formula & symmetry & case & functional & remark & result \\
\hline
V5Se2S2 & C2/m & - & r2SCAN meta-GGA & - & volumetric mass density 5.913 g/cc; mean nearest-neighbour distance 2.381 angstrom; lattice parameter a 12.71 angstrom; unit-cell parameter b 3.245 angstrom; unit-cell parameter c 8.879 angstrom; conventional unit cell angle β 133.0 deg \\
Y2Al3Si2 & C2/m & (100) surface, 19.8 Å film & HSE06 hybrid DFT & - & density of states N(E) averaged over approximately EF ± 0.2 eV 0.348 states/eV per atom \\
(11-20)-oriented CoAg2Cu3 surface & P-3m1 & film thickness 8.0 Å & HSE12s & doubtful: the cells may be in different spin or electronic states, so their differences needn't come from the stated change & magnetization M 0.37 Bohr magnetons per atom \\
Ti2NbAl5 & I4/mmm & - & r2SCAN meta-GGA & - & lattice parameter a 3.933 angstrom; unit-cell parameter c 16.41 angstrom; volumetric mass density 4.232 g/cc; mean nearest-neighbour distance 2.759 angstrom; minimum nearest-neighbour distance 2.751 angstrom \\
LaAgCu & C2/m & - & WC & - & density of states N(E) averaged over approximately EF ± 0.2 eV 0.687 states/eV per atom \\
Ti4NbN4 & I4/m & - & DFT (PBEsol) & - & computed band-gap energy 0.00 eV \\
Pb3Bi2S6 & P-1 & neutral sulfur vacancy defect (site 1 of 7), vs. pure elements, 44 atoms/cell & r2SCAN+rVV10+SOC & doubtful: it includes the strain energy of another functional's geometry & E_f 2.23 eV \\
RaSrBr4 & R-3m & neutral radium vacancy defect, supercell of 24 atoms & DFT (PBEsol) & doubtful & total spin moment per cell 0.449 Bohr magnetons; largest on-site spin moment 0.052 Bohr magnetons \\
Zr4Co7Ge6 & Im-3m & cadmium-for-zirconium substitution, 1 out of 8 & r2SCAN meta-GGA & doubtful: the average over energy may be far from the value at the Fermi level itself, and can even change the other way & density of states N(E) averaged over approximately EF ± 0.4 eV 0.427 states/eV per atom \\
TiV2Ta3Ge3 & Amm2 & - & MACE-MPA-0 (machine-learned potential) & - & mean atomic volume 15.5 Å³ per atom \\
BaGaGe & P-6m2 & - & WC & - & density of states N(E) averaged over approximately EF ± 0.4 eV 0.509 states/eV per atom \\
MgNi2Al & Fm-3m & - & DFT-LDA & doubtful: it includes the strain energy of another functional's geometry & heat of formation -0.44 eV atom⁻¹ \\